DFT results

formula	symmetry	system	functional	remark	result
trigonal LN	-	La replacing Li (La$_{\mathrm{Li}}$)	HSE06	the carriers may be the host's own; a charge may not be stable; a further charge may be stable	maximum stable charge state 3 e
ordered In$_{0.125}$Al$_{0.875}$N	Cm, no. 8	interstitial Fe atom (Fe$_{\mathrm{i}}$), atomically ordered alloy	r2SCAN with HSE06 band edges	a lower state may be missing	maximum stable charge state 3 e; lowest stable charge state q 0.00 e
4H-SiC	P63mc	Cd on Si's site, on the 2b site with 4 C neighbours at a mean 1.89 Å	r2SCAN with HSE06 band edges	a further charge may be stable	maximum stable charge state 1 e; lowest stable charge state q -2 e
ZB indium(III) phosphide	-	Pt replacing In (Pt$_{\mathrm{In}}$)	HSE06	-	maximum stable charge state 1 e
GeAsSe	Pnna, no. 52	interstitial H atom (H$_{\mathrm{i}}$)	DD-RSH-CAM	a lower state may be missing; this method missed its lab check	maximum stable charge state 1 e; lowest stable charge state q -1 e
w-aluminium nitride	-	H replacing N (H$_{\mathrm{N}}$)	HSE06	-	maximum stable charge state 2 e; lowest stable charge state q -2 e
BN	F-43m	F on N's site	r2SCAN with HSE06 band edges	a further charge may be stable	maximum stable charge state 2 e; lowest stable charge state q 0.00 e
diamond-cubic germanium	-	substitutional Mo (Mo$_{\mathrm{Ge}}$)	HSE06	a charge may not be stable; a further charge may be stable; this method missed its lab check	maximum stable charge state 0.00 e; lowest stable charge state q -1 e
monoclinic gallia	-	interstitial Cr atom (Cr$_{\mathrm{i}}$)	HSE06	a lower state may be missing; a further charge may be stable; this method missed its lab check	maximum stable charge state 4 e; lowest stable charge state q 0.00 e
Si2ON2	Cmc21	C on Si's site	r2SCAN with HSE06 band edges	a further charge may be stable	maximum stable charge state 0.00 e; lowest stable charge state q -2 e
YAl3N4	Cm	B on N's site, an ordered alloy, on the 2a site with 2 Al + 2 Y neighbours at a mean 1.99 Å	r2SCAN with HSE06 band edges	-	maximum stable charge state 5 e; lowest stable charge state q -1 e
tetragonal zirconium oxide	-	C replacing O (C$_{\mathrm{O}}$)	DD-RSH-CAM	-	maximum stable charge state 6 e; lowest stable charge state q -2 e
trigonal Te	P3121	interstitial P	DD-RSH-CAM	a lower state may be missing; a further charge may be stable; this method missed its lab check	maximum stable charge state 1 e; lowest stable charge state q -1 e
Cl adatom on a freestanding 2H-MoSe$_{2}$ monolayer	-	-	HSE06	-	highest stable charge state 1 e; minimum stable defect charge q$_{min}$ -1 e
cubic indium sesquioxide	-	Ce replacing In (Ce$_{\mathrm{In}}$), Wyckoff 24d, CN = 6 (O), d$_{avg}$ = 2.19 Å	r2SCAN with HSE06 band edges	a further charge may be stable; not checked against measurements	maximum stable charge state 1 e; lowest stable charge state q 0.00 e
orthorhombic lead zirconium oxide	-	Ag replacing Pb (Ag$_{\mathrm{Pb}}$), Wyckoff letter h, multiplicity 4, 8-fold coordinated by O, mean bond length 2.73 Å	HSE06	-	maximum stable charge state 1 e